compound & space group & system & method & result \\
\hline
Ca4IrO6 & R-3c & Ir 4f core level, reference: iridium, in space group 225 & r²SCAN & binding energy from the Fermi level 60.71 eV; binding energy shift -0.09 eV; initial state part of the shift 0.18 eV; screening part of the shift -0.27 eV \\
CrRh2Te4 & C2/m & Cr 2p core level, reference: chromium, in space group 229 & r²SCAN & binding energy from the Fermi level 573.12 eV; binding energy shift -1.14 eV; initial state part of the shift -1.39 eV; screening part of the shift 0.25 eV \\
cubic LaTiO3 & Pm-3m & Ti 2p3/2 core level & r2SCAN+U & binding energy from the Fermi level 456.09 eV \\
Ag$_3$RuSc$_{10}$ & #194 & 2p core orbital of scandium, reference: scandium, in space group 194 & r²SCAN & binding energy from the Fermi level 398.53 eV; binding energy shift 0.23 eV; initial state part of the shift 0.15 eV; screening part of the shift 0.07 eV \\
Ni$_2$BaP$_2$ & #139 & 3d core orbital of barium, reference: barium, in space group 229 & r²SCAN & binding energy from the Fermi level 779.77 eV; binding energy shift -0.73 eV; initial state part of the shift -1.20 eV; screening part of the shift 0.47 eV \\
B19 VPt & Pmma & Pt 4f core level, reference: platinum, in space group 225 & r²SCAN & binding energy from the Fermi level 72.16 eV; binding energy shift 1.09 eV; initial state part of the shift 0.56 eV; screening part of the shift 0.52 eV \\
Zr$_3$O & #167 & 3d5/2 core orbital of zirconium & HSE06 & binding energy from the Fermi level 178.24 eV \\
CuPt$_7$ & #225 & 2p core orbital of copper, reference: copper, in space group 225 & r²SCAN & binding energy from the Fermi level 931.73 eV; binding energy shift -0.97 eV; initial state part of the shift -1.25 eV; screening part of the shift 0.27 eV \\
MoSr$_2$O$_4$ & #71 & 1s core orbital of oxygen, reference: IrO2, in space group 136 & r²SCAN & binding energy from the Fermi level 529.78 eV; binding energy shift -0.22 eV; initial state part of the shift -0.77 eV; screening part of the shift 0.55 eV \\
C15 W$_2$Zr & - & 3d core orbital of zirconium, reference: zirconium, in space group 194 & r²SCAN & binding energy from the Fermi level 178.75 eV; binding energy shift -0.05 eV; initial state part of the shift -0.34 eV; screening part of the shift 0.29 eV \\
BaCa2Al9 & R-3m & Al 2p core level, reference: aluminium, in space group 225 & r²SCAN & binding energy from the Fermi level 72.32 eV; binding energy shift -0.38 eV; initial state part of the shift -0.32 eV; screening part of the shift -0.06 eV \\
L12 Ni$_3$Ge & - & 3d core orbital of germanium, reference: germanium, in space group 227 & r²SCAN & binding energy from the Fermi level 29.05 eV; binding energy shift -0.31 eV; initial state part of the shift -0.02 eV; screening part of the shift -0.30 eV \\
Zr$_3$O$_2$ & #167 & 1s core orbital of oxygen, reference: IrO2, in space group 136 & r²SCAN & binding energy from the Fermi level 531.90 eV; binding energy shift 1.90 eV; initial state part of the shift 1.34 eV; screening part of the shift 0.56 eV \\
FeB-type zirconium monogermanide & - & 3d core orbital of zirconium, reference: zirconium, in space group 194 & r²SCAN & binding energy from the Fermi level 179.36 eV; binding energy shift 0.56 eV; initial state part of the shift 0.40 eV; screening part of the shift 0.16 eV \\
ThSi2-type yttrium disilicide & - & 2p core orbital of silicon, reference: silicon, in space group 227 & r²SCAN & binding energy from the Fermi level 99.06 eV; binding energy shift 0.27 eV; initial state part of the shift 0.82 eV; screening part of the shift -0.55 eV \\
D019 Co$_3$W & #194 & 2p core orbital of cobalt, reference: CoTe2, in space group 164 & r²SCAN & binding energy from the Fermi level 778.31 eV; binding energy shift 0.25 eV; initial state part of the shift 0.60 eV; screening part of the shift -0.35 eV \\
AlFeCo$_2$ & #123 & 2p core orbital of cobalt, reference: CoTe2, in space group 164 & r²SCAN & binding energy from the Fermi level 778.27 eV; binding energy shift 0.21 eV; initial state part of the shift 0.25 eV; screening part of the shift -0.05 eV \\
CaNi2Si2 & I4/mmm & Ni 2p core level, reference: NiAl, in space group 221 & r²SCAN & binding energy from the Fermi level 852.76 eV; binding energy shift -0.04 eV; initial state part of the shift 0.11 eV; screening part of the shift -0.15 eV \\
Chevrel phase Mo$_6$TbSe$_8$ & - & 3d core orbital of selenium, reference: 2H-NbSe2, in space group 194 & r²SCAN & binding energy from the Fermi level 53.76 eV; binding energy shift 0.66 eV; initial state part of the shift 0.48 eV; screening part of the shift 0.18 eV \\
omega-Zr & P6/mmm & Zr 3d core level, reference: zirconium, in space group 194 & r²SCAN & binding energy from the Fermi level 178.71 eV; binding energy shift -0.09 eV; initial state part of the shift -0.07 eV; screening part of the shift -0.02 eV \\
Bi$_2$MnCa & #129 & 4f core orbital of bismuth, reference: bismuth, in space group 166 & r²SCAN & binding energy from the Fermi level 156.56 eV; binding energy shift -0.44 eV; initial state part of the shift -0.40 eV; screening part of the shift -0.05 eV \\
IrNb$_3$ & #223 & 3d core orbital of niobium, reference: niobium, in space group 229 & r²SCAN & binding energy from the Fermi level 203.06 eV; binding energy shift 0.76 eV; initial state part of the shift 0.68 eV; screening part of the shift 0.08 eV \\
molybdenum mononitride & #194 & 1s core orbital of nitrogen, reference: TiN, in space group 225 & r²SCAN & binding energy from the Fermi level 398.14 eV; binding energy shift 0.97 eV; initial state part of the shift 1.12 eV; screening part of the shift -0.15 eV \\
UAuRbSe$_3$ & #63 & 3d core orbital of selenium, reference: 2H-NbSe2, in space group 194 & r²SCAN & binding energy from the Fermi level 53.61 eV; binding energy shift 0.51 eV; initial state part of the shift 0.23 eV; screening part of the shift 0.28 eV \\
ReNbSi & #189 & 4f7/2 core orbital of rhenium & HSE06 & binding energy from the Fermi level 40.36 eV \\
NiAs-type scandium monotelluride & #194 & 3d core orbital of tellurium, reference: NiTe2, in space group 164 & r²SCAN & binding energy from the Fermi level 573.63 eV; binding energy shift 1.01 eV; initial state part of the shift 0.29 eV; screening part of the shift 0.72 eV \\
SnInCo & #70 & 2p core orbital of cobalt, reference: CoTe2, in space group 164 & r²SCAN & binding energy from the Fermi level 777.75 eV; binding energy shift -0.31 eV; initial state part of the shift 0.06 eV; screening part of the shift -0.37 eV \\
L12 Mn$_3$Ge & #221 & 3d core orbital of germanium, reference: germanium, in space group 227 & r²SCAN & binding energy from the Fermi level 28.81 eV; binding energy shift -0.55 eV; initial state part of the shift -0.21 eV; screening part of the shift -0.34 eV \\
orthorhombic SRO & - & 3d core orbital of strontium, reference: strontium, in space group 225 & r²SCAN & binding energy from the Fermi level 132.45 eV; binding energy shift -1.75 eV; initial state part of the shift -2.90 eV; screening part of the shift 1.15 eV \\
Al$_3$Mo & #12 & 3d core orbital of molybdenum, reference: molybdenum, in space group 229 & r²SCAN & binding energy from the Fermi level 227.38 eV; binding energy shift -0.52 eV; initial state part of the shift -0.72 eV; screening part of the shift 0.21 eV \\
Tl$_4$Pm$_3$Ca$_2$ & #164 & 4f core orbital of thallium, reference: thallium, in space group 194 & r²SCAN & binding energy from the Fermi level 117.55 eV; binding energy shift -0.25 eV; initial state part of the shift -0.02 eV; screening part of the shift -0.23 eV \\